DFT results

compound	space group	system	functional	remark	resonance frequency for phonon scattering [THz]
indium gallium zinc oxide	R3m	substitutional Nb on the Zn site (Nb_Zn), ordered model, charge +3	PBEsol (partly with r2SCAN force constants) + T-matrix	not checked against measurements; the defect's scattering is probably a little low; a weak resonance can come from the cell's size; the real, disordered material conducts heat much less well	1.9
zinc blende gallium phosphide	-	substitutional Hf on the Ga site (Hf_Ga), charge +1	HSE06 (partly with r2SCAN force constants) + T-matrix	not checked against measurements; the defect's scattering is probably a little low; a weak resonance can come from the cell's size; from a small supercell, whose images affect the defect strongly	2.0
c-boron arsenide	-	substitutional Cr on the B site (Cr_B), charge +1, 2 unpaired electrons	PBEsol (partly with r2SCAN force constants) + T-matrix	not checked against measurements; leaves out scattering by the defect's spin or reorientation; from a small supercell, whose images affect the defect strongly	2.8
cubic aluminum phosphide	-	substitutional Si on the Al site (Si_Al), charge +1	HSE06 (partly with r2SCAN force constants) + T-matrix	not checked against measurements; the defect's scattering is probably a little low; a weak resonance can come from the cell's size	6.4